Computed values

| Compound | Space group | System | Method | E_form (EF at midgap) [eV] |
|---|---|---|---|---|
| tetragonal ordered AgGa0.5Al0.5Te2 | I-4, no. 82 | aluminum-on-gallium antisite defect, in the growth that favours it most | r2SCAN+rVV10 with HSE06 band edges | 0.00 |